At the r²SCAN+rVV10 on rescaled r²SCAN geometries level, helium trapped by the cobalt vacancy in CoSi (P213) (remark: not checked against measurements) shows a log10 of the vacancies per host atom needed to trap half of the He (100 °C) of -51.8, a log10 of the vacancies per host atom needed to trap half of the He (400 °C) of -28.5 and a log10 of the vacancies per host atom needed to trap half of the He (800 °C) of -17.7.
According to r²SCAN, helium trapped by the silicon vacancy in IrSi (Pnma) (remark: not checked against measurements) has a log10 of the vacancies per host atom needed to trap half of the He (100 °C) of -27.9, a log10 of the vacancies per host atom needed to trap half of the He (400 °C) of -16.0 and a log10 of the vacancies per host atom needed to trap half of the He (800 °C) of -10.4.
At the r²SCAN+rVV10 on rescaled r²SCAN geometries level, helium trapped by the oxygen vacancy in RuO2 (P42/mnm) (remark: not checked against measurements; run without spin, though r2SCAN would give the crystal moments; it has a very soft mode at the vacancy, so its vibrations are rough) shows a log10 of the vacancies per host atom needed to trap half of the He (100 °C) of -20.3, a log10 of the vacancies per host atom needed to trap half of the He (400 °C) of -11.7 and a log10 of the vacancies per host atom needed to trap half of the He (800 °C) of -7.7.